Computed values

Q: What does r2SCAN give for ScAlB3 (Cmcm)?
A: The formation enthalpy is -0.59 eV/atom.

Task: estimate the PBEsol result for Sc3Se2S2 (C2/m).
Answer: formation enthalpy -1.91 eV/atom

Task: estimate the r2SCAN+U result for ZnMnFe4O8 (F-43m).
Answer: formation enthalpy -1.77 eV/atom

Task: estimate the r2SCAN+rVV10 result for Cd4ZnS5 (I-4).
Answer: formation enthalpy -0.82 eV/atom

Task: estimate the r2SCAN+U result for BiMg3V16O36 (P1).
Answer: formation enthalpy -2.44 eV/atom

Task: estimate the r2SCAN result for Sc4TiCo5 (P4/mmm).
Answer: formation enthalpy -0.32 eV/atom

Q: What does r2SCANh give for MgAgSb (I-4c2)?
A: The formation enthalpy is -0.29 eV/atom.

Q: What does r2SCAN give for NaYSi4 (I-4m2)?
A: The formation enthalpy is -0.26 eV/atom.

Q: What does r2SCANh give for 2H-CuScO2 (P63/mmc)?
A: The formation enthalpy is -2.64 eV/atom.

Q: What does r2SCAN+U give for Ba16Mn7VO32 (C2/m)?
A: The formation enthalpy is -2.68 eV/atom.

Q: What does r2SCANh give for AlSiCN (P3m1)?
A: The formation enthalpy is -0.95 eV/atom.

Task: estimate the r2SCAN result for Sn2Te3 (R-3m).
Answer: formation enthalpy -0.22 eV/atom